crystal, symmetry, method, net magnetic moment μ [μ_B/atom]
tetragonal HfSiO4, "I41/amd, tetragonal", r2SCAN0, 0.0
tetragonal KGa3, "I-4m2, tetragonal", r2SCAN, 0.0